Computed values

formula, symmetry, case, method, mean atomic volume [Å³ per atom]
ordered Si1.5Ge0.5C, P3m1, at 3 GPa, GFN1-xTB (tight binding), 14.7
ordered HfTa0.5Nb0.5C2, Imma, "Imma ordered phase, 46% dissimilar pairs", PBE, 11.8